r²SCAN predicts that a B_Si-P_Si pair in alpha-quartz SiO₂ (charge +1, C1 symmetry, local vibrational mode: the highest of 2, in a phonon gap) (remark: its lab check passed, but had no case like this) has an isotope shift of the harmonic wavenumber (¹⁰B in place of ¹¹B at the defect's B) of 10.0 cm-1 and an isotope shift of the harmonic wavenumber (¹⁸O in place of ¹⁶O at an O 1.44 Å from the defect's B) of -33.9 cm-1.
r²SCAN gives a Be_Si-Oᵢ pair in 4H-SiC (4H polytype, charge -2, Cs symmetry, local vibrational mode: the 3rd highest of 5, mostly of atoms other than the defect's O and Be, in a phonon gap) (remark: its lab check passed, but had no case like this) an isotope shift of the harmonic wavenumber (¹⁸O in place of ¹⁶O at the defect's O) of -1.3 cm-1.
r²SCAN predicts that Sc on Hf's site next to Si on Hf's site in monoclinic HfO2 (P21/c) (charge -1, C1 symmetry, local vibrational mode: the 2nd highest of 2, mainly a stretch of O-Si) (remark: its lab check passed, but had no case like this; may lie within the host's longitudinal optical band) has an isotope shift of the harmonic wavenumber (³⁰Si in place of ²⁸Si at the defect's Si) of -6.2 cm-1 and an isotope shift of the harmonic wavenumber (¹⁸O in place of ¹⁶O at an O 1.67 Å from the defect's Si) of -22.9 cm-1.
r²SCAN predicts that the Nᵢ defect in diamond cubic Si (charge 0, Cs symmetry, local vibrational mode: the 2nd highest of 4) has an isotope shift of the harmonic wavenumber (¹⁵N in place of ¹⁴N at the defect's N) of -19.0 cm-1.